{"formula": "cubic Ba4Pt3", "sg": "I-43d", "xc": "DFT-r2SCAN", "platinum electric field gradient (Vzz) [×10²¹ V/m²]": -9.54, "platinum electric field gradient (EFG) asymmetry parameter": 0.00}
{"formula": "monoclinic YAuSnTe3", "sg": "P2_1/m", "xc": "r2SCAN+rVV10", "gold electric field gradient (Vzz) [×10²¹ V/m²]": -7.70, "gold electric field gradient (EFG) asymmetry parameter": 0.70, "magnitude of e²qQ/h at the Au site [MHz]": 102, "maximum gold nuclear quadrupole resonance (NQR) frequency [MHz]": 54.9}
{"formula": "tetragonal CuAg4Au4", "sg": "I4/mmm", "case": "Au-197 Moessbauer spectrometry", "xc": "DFT-r2SCAN", "quadrupole splitting ΔEQ of Au [mm/s]": 0.18, "gold electric field gradient (Vzz) [×10²¹ V/m²]": 1.67, "gold electric field gradient (EFG) asymmetry parameter": 0.51}
{"formula": "rhombohedral Ga2CrVO6", "sg": "R3", "xc": "r2SCAN+U", "rms vibrational amplitude of oxygen in the c direction at 298 K [Å]": 0.071, "r.m.s. amplitude of thermal vibration of O transverse to the c-axis at T = 298 K [Å]": 0.066}
{"formula": "trigonal Ba3CaIr2O9", "sg": "P-3m1", "xc": "DFT-r2SCAN", "iridium electric field gradient (Vzz) [×10²¹ V/m²]": -3.33, "iridium electric field gradient (EFG) asymmetry parameter": 0.00}
{"formula": "tetragonal Ni2PtZn", "sg": "I-4m2", "xc": "r2SCAN+SOC", "Pt orbital magnetic moment (spin quantization axis along c) [μB]": 0.069}
{"formula": "Pb2MgIrO6", "sg": "P21/c", "xc": "DFT-r2SCAN", "iridium electric field gradient (Vzz) [×10²¹ V/m²]": 2.22, "iridium electric field gradient (EFG) asymmetry parameter": 0.92, "magnitude of e²qQ/h at the Ir site [MHz]": 43.9, "maximum iridium nuclear quadrupole resonance (NQR) frequency [MHz]": 24.8}
{"formula": "monoclinic Hf3SnO8", "sg": "P2", "case": "Nb(Hf), Wyckoff site 1a, x = 0, y = 0, z = 0", "xc": "r2SCAN with HSE06 band edges", "remark": "further charges may be stable", "classical barrier for nonradiative hole capture in charge state 0 [eV]": 3.62}